Calculated properties

crystal & symmetry & system & functional & remark & isotropic ²⁷Al hyperfine coupling a [MHz] & axial ²⁷Al hyperfine coupling b (A∥ = a + 2b) [MHz] \\
\hline
wurtzite AlN & No. 186 & Zn–Zr defect pair (Zn$_{Al}$–Zr$_{Al}$), charge +1, spin 1/2, about Cs symmetry, nucleus: Al with 4 N at 1.87 to 1.90 Å, 1.9 Å from the atom with the most spin, mean of 2 alike & DD-PBE0 on HSE06 geometries & the isotropic part lacks core polarization & -23.8 & 0.99 \\
corundum (Al$_{2}$O$_{3}$) & - & Na dopant on an Al site (Na$_{Al}$), charge +1, spin 3/2, about C3 symmetry, nucleus: Al with 6 O at 1.78 to 2.03 Å, 1.96 Å from the atom with the most spin, mean of 3 alike & r²SCAN on HSE06 geometries & the ground state is unsure; the isotropic part lacks core polarization & -4.89 & 0.25 \\